We ran DFT-PBE on AgLa₃Zn₂ (space group #164) and found that its N(E) within ~0.4 eV of EF is 1.013 states/eV per atom. We ran DFT-PBEsol on half-Heusler MgNiSb and found that its N(E) within ~0.4 eV of EF is 0.504 states/eV per atom, its Voigt–Reuss–Hill shear modulus is 45.53 GPa, its E_VRH is 117.5 GPa, its C11 is 155.8 GPa, its C12 is 61.85 GPa and its C44 is 44.58 GPa. We ran DFT (LDA) on B1 HfN and found that its N(E) within ~0.4 eV of EF is 0.291 states/eV per atom. When CN₃Ti₄ (space group #221) is calculated with DFT-PBEsol, the N(E) within ~0.4 eV of EF is 0.352 states/eV per atom, the Voigt–Reuss–Hill shear modulus is 219.2 GPa, the E_VRH is 526.2 GPa, the largest normal-mode wavenumber at the simulation cell's Brillouin-zone center is 625.3 cm^-1, the ΔE_mix vs. Fm3̄m TiC and Fm3̄m TiN is -27.82 meV/atom and the Poisson's ratio νH in the Hill approximation is 0.200. When Ag3Rh (space group Pm-3m) is calculated with DFT (LDA), the N(E) within ~0.4 eV of EF is 0.712 states/eV per atom and the mixing energy relative to Rh and Ag in the Fm3̄m structure is 233.2 meV/atom. We ran DFT-PBEsol on HgY (space group #221) and found that its N(E) within ~0.4 eV of EF is 0.954 states/eV per atom and its largest normal-mode wavenumber at the simulation cell's Brillouin-zone center is 151.9 cm^-1. When C₂HfTi (space group #123) is calculated with DFT-PBEsol, the N(E) within ~0.4 eV of EF is 0.162 states/eV per atom, the Voigt–Reuss–Hill shear modulus is 184.7 GPa, the E_VRH is 446.3 GPa, the largest normal-mode wavenumber at the simulation cell's Brillouin-zone center is 653.8 cm^-1, the ΔE_mix vs. Fm3̄m TiC and Fm3̄m HfC is 66.83 meV/atom and the Poisson's ratio νH in the Hill approximation is 0.208. When RhS₂ (space group #205) is calculated with DFT-PBEsol, the N(E) within ~0.4 eV of EF is 0.702 states/eV per atom, the Voigt–Reuss–Hill shear modulus is 58.67 GPa, the E_VRH is 155.6 GPa, the C11 is 265.8 GPa, the C12 is 90.74 GPa and the C44 is 44.66 GPa. We ran DFT-r2SCAN on CdPb3 (space group Pm-3m) (remark: doubtful) and found that its N(E) within ~0.4 eV of EF is 0.495 states/eV per atom and its mixing energy relative to Pb and Cd in the Fm3̄m structure is 46.87 meV/atom. We ran DFT-PBEsol on Ba₇Sr (space group #225) and found that its N(E) within ~0.4 eV of EF is 1.662 states/eV per atom, its Voigt–Reuss–Hill shear modulus is 4.29 GPa, its E_VRH is 11.04 GPa, its C11 is 9.83 GPa, its C12 is 8.08 GPa and its C44 is 10.47 GPa. We ran rSCAN on face-centered cubic Pd (remark: doubtful) and found that its N(E) within ~0.4 eV of EF is 1.547 states/eV per atom. When fcc Ca (space group #225) is calculated with WC, the N(E) within ~0.4 eV of EF is 1.163 states/eV per atom. We ran DFT-PBE on rock-salt TiN (space group Fm-3m) and found that its N(E) within ~0.4 eV of EF is 0.422 states/eV per atom. We ran DFT-r2SCAN on C₄Hf₃Ti (space group #221) and found that its N(E) within ~0.4 eV of EF is 0.128 states/eV per atom. When CdPb (space group #123) is calculated with WC, the N(E) within ~0.4 eV of EF is 0.420 states/eV per atom. We ran SCAN on fcc Ag and found that its N(E) within ~0.4 eV of EF is 0.265 states/eV per atom. When face-centered cubic Ru is calculated with DFT-r2SCAN, the N(E) within ~0.4 eV of EF is 1.051 states/eV per atom. We ran DFT-r2SCAN on rock-salt CTi (space group #225) and found that its N(E) within ~0.4 eV of EF is 0.131 states/eV per atom. When N₂TiZr (space group #123) is calculated with DFT-PBEsol, the N(E) within ~0.4 eV of EF is 0.407 states/eV per atom, the Voigt–Reuss–Hill shear modulus is 172.7 GPa, the E_VRH is 428.9 GPa, the largest normal-mode wavenumber at the simulation cell's Brillouin-zone center is 580.6 cm^-1, the ΔE_mix vs. Fm3̄m TiN and Fm3̄m ZrN is 82.47 meV/atom and the Poisson's ratio νH in the Hill approximation is 0.242. We ran DFT (LDA) on CrW₃ (space group #225) and found that its N(E) within ~0.4 eV of EF is 0.583 states/eV per atom. We ran rSCAN on OsAl (space group Pm-3m) and found that its N(E) within ~0.4 eV of EF is 0.641 states/eV per atom. We ran DFT-PBEsol on AlB2-type B₂Lu and found that its N(E) within ~0.4 eV of EF is 0.274 states/eV per atom, its Voigt–Reuss–Hill shear modulus is 183.7 GPa, its E_VRH is 415.7 GPa, its C11 is 448.3 GPa, its C12 is 49.98 GPa and its C13 is 84.30 GPa. We ran LAK on hcp Mg (space group #194) and found that its N(E) within ~0.4 eV of EF is 0.331 states/eV per atom. We ran DFT-PBEsol on B1 LaS and found that its N(E) within ~0.4 eV of EF is 0.526 states/eV per atom, its Voigt–Reuss–Hill shear modulus is 44.40 GPa, its E_VRH is 114.5 GPa, its C11 is 226.0 GPa, its C12 is 22.86 GPa and its C44 is 23.58 GPa.